crystal & symmetry & case & method & remark & result \\
\hline
orthorhombic CuBa$_2$O$_3$ & Immm & arsenic on the oxygen site (next to 2 Cu), on 1 of 15 sublattice sites & PBEsol+DMFT & doubtful: differences from other cells or methods may come from unequal k-meshes, smearings or other settings & largest local d moment surviving at long times in the paramagnet 0.009 μB; maximum equal-time d-shell moment 0.449 μB \\
tetragonal Fe$_2$TiZr & P4/mmm & - & PBEsol+DMFT & - & largest local d moment surviving at long times in the paramagnet 0.212 μB; maximum equal-time d-shell moment 1.695 μB; quasiparticle mass renormalisation 1.358 \\
triclinic CuSiF$_6$ & P-1 & oxygen on the fluorine site (site 1 of 3), 16.7% O-doped & PBEsol+DMFT & - & largest local d moment surviving at long times in the paramagnet 1.921 μB; maximum equal-time d-shell moment 1.940 μB \\
AlB2-type MnB$_2$ & - & lithium on the manganese site, on 1 of 8 sublattice sites & PBEsol+DMFT & not the ground state & largest local d moment surviving at long times in the paramagnet 1.903 μB; maximum equal-time d-shell moment 2.532 μB \\
trigonal InTiHfN & P-3m1 & neutral missing nitrogen atom (next to 6 Ti), supercell size: 32 atoms & PBEsol+DMFT & - & largest local d moment surviving at long times in the paramagnet 0.215 μB; maximum equal-time d-shell moment 1.607 μB \\
monoclinic AuMnO$_3$ & P2$_1$/m & neutral hydrogen in an interstitial position, supercell size: 30 atoms & PBEsol+DMFT & not the ground state & largest local d moment surviving at long times in the paramagnet 4.670 μB; maximum equal-time d-shell moment 4.705 μB \\
(11-20) hexagonal Co$_2$La surface & P6/mmm & film thickness 5.8 Å & PBEsol+DMFT & - & largest local d moment surviving at long times in the paramagnet 1.008 μB; maximum equal-time d-shell moment 1.637 μB; quasiparticle mass renormalisation 2.670 \\
C14 Co$_2$Ta & - & gallium on the cobalt site (site 2 of 2), 12.5% Ga-doped & PBEsol+DMFT & - & largest local d moment surviving at long times in the paramagnet 0.333 μB; maximum equal-time d-shell moment 1.513 μB \\
Cr$_2$W & - & (001) thin film, ~13 Å thick & PBEsol+DMFT & - & largest local d moment surviving at long times in the paramagnet 1.807 μB; maximum equal-time d-shell moment 2.693 μB; quasiparticle mass renormalisation 2.516 \\
tialite (TiAl$_2$O$_5$) & - & molybdenum on the titanium site, on 1 of 6 sublattice sites & PBEsol+DMFT & - & largest local d moment surviving at long times in the paramagnet 1.776 μB; maximum equal-time d-shell moment 2.138 μB \\
cubic InFe$_7$N$_2$ & Fm-3m & - & PBEsol+DMFT & - & largest local d moment surviving at long times in the paramagnet 2.804 μB; maximum equal-time d-shell moment 2.943 μB \\
hexagonal VNb$_2$Ta$_2$N$_5$ & P-6m2 & - & PBEsol+DMFT & - & largest local d moment surviving at long times in the paramagnet 0.068 μB; maximum equal-time d-shell moment 1.688 μB \\
SnNbVS6 & P3m1 & P substituting for S (site 5 of 6), 4.17% P & PBEsol+DMFT & doubtful: the cells may differ in a second way, such as a distortion that only some of them made, so their differences needn't come from the stated change & largest local d moment surviving at long times in the paramagnet 1.097 μB; maximum equal-time d-shell moment 1.996 μB \\
Cr3Si-type PtMo$_3$ & - & nickel on the molybdenum site, on 1 of 24 sublattice sites & PBEsol+DMFT & - & largest local d moment surviving at long times in the paramagnet 0.149 μB; maximum equal-time d-shell moment 1.796 μB \\
orthorhombic Al$_6$Rh$_3$Co$_2$Pt & Cmmm & - & PBEsol+DMFT & - & largest local d moment surviving at long times in the paramagnet 0.339 μB; maximum equal-time d-shell moment 1.354 μB; quasiparticle mass renormalisation 1.429 \\
(100) tetragonal Cu$_2$PtCo surface & I-4m2 & film thickness 3.7 Å & PBEsol+DMFT & - & largest local d moment surviving at long times in the paramagnet 1.867 μB; maximum equal-time d-shell moment 1.969 μB \\
(110) tetragonal Al$_3$ZnCo$_2$ surface & P4/mmm & film thickness 4.0 Å & PBEsol+DMFT & - & largest local d moment surviving at long times in the paramagnet 0.533 μB; maximum equal-time d-shell moment 1.416 μB; quasiparticle mass renormalisation 1.923 \\
tetragonal Ni$_2$PtFe$_2$Mn & P4mm & - & PBEsol+DMFT & not the ground state & largest local d moment surviving at long times in the paramagnet 3.404 μB; maximum equal-time d-shell moment 3.594 μB \\
Fe6AlGaB & P-6 & - & PBEsol+DMFT & - & largest local d moment surviving at long times in the paramagnet 1.633 μB; maximum equal-time d-shell moment 2.218 μB \\
cubic AlFeMnNb & F-43m & neutral aluminum-on-iron antisite, supercell size: 32 atoms & PBEsol+DMFT & - & largest local d moment surviving at long times in the paramagnet 0.855 μB; maximum equal-time d-shell moment 2.034 μB \\
tetragonal CdCu$_2$GeSe$_4$ & - & palladium on the germanium site, on 1 of 5 sublattice sites & PBEsol+DMFT & - & largest local d moment surviving at long times in the paramagnet 0.063 μB; maximum equal-time d-shell moment 0.648 μB \\
hexagonal V$_5$P$_3$ & P6$_3$/mcm & - & PBEsol+DMFT & - & largest local d moment surviving at long times in the paramagnet 0.319 μB; maximum equal-time d-shell moment 1.909 μB \\
tetragonal Rh$_5$CrMg$_2$B$_2$ & P4/mbm & - & PBEsol+DMFT & not the ground state & largest local d moment surviving at long times in the paramagnet 2.905 μB; maximum equal-time d-shell moment 3.336 μB \\
V2Se3 & C2/m & - & PBEsol+DMFT & - & largest local d moment surviving at long times in the paramagnet 0.277 μB; maximum equal-time d-shell moment 1.875 μB; quasiparticle mass renormalisation 1.387 \\
Mn2CoAl & F-43m & Au substituting for Al, 25% Au & PBEsol+DMFT & - & largest local d moment surviving at long times in the paramagnet 3.394 μB; maximum equal-time d-shell moment 3.591 μB \\
(100) tetragonal Co$_2$LaP$_2$ surface & P4/nmm & film thickness 8.0 Å & PBEsol+DMFT & - & largest local d moment surviving at long times in the paramagnet 0.279 μB; maximum equal-time d-shell moment 1.443 μB; quasiparticle mass renormalisation 1.344 \\
(10-10) hexagonal Al$_5$V surface & P6$_3$22 & film thickness 12.6 Å & PBEsol+DMFT & - & largest local d moment surviving at long times in the paramagnet 3.099 μB; maximum equal-time d-shell moment 3.368 μB \\
orthorhombic CrInS$_3$ & Cmc2$_1$ & - & PBEsol+DMFT & - & largest local d moment surviving at long times in the paramagnet 3.150 μB; maximum equal-time d-shell moment 3.352 μB \\
orthorhombic CrBiO$_3$ & - & - & PBEsol+DMFT & not the ground state & largest local d moment surviving at long times in the paramagnet 2.901 μB; maximum equal-time d-shell moment 3.042 μB \\
CaCrO3 & Pnma & - & PBEsol+DMFT & not the ground state & largest local d moment surviving at long times in the paramagnet 1.811 μB; maximum equal-time d-shell moment 2.311 μB; quasiparticle mass renormalisation 3.442 \\
(100) tetragonal PdCoP surface & P4/nmm & film thickness 5.3 Å & PBEsol+DMFT & - & largest local d moment surviving at long times in the paramagnet 0.238 μB; maximum equal-time d-shell moment 1.420 μB; quasiparticle mass renormalisation 1.337 \\
L21 AlFe$_2$Mn & - & mercury on the aluminum site, on 1 of 8 sublattice sites & PBEsol+DMFT & not the ground state & largest local d moment surviving at long times in the paramagnet 2.439 μB; maximum equal-time d-shell moment 2.875 μB \\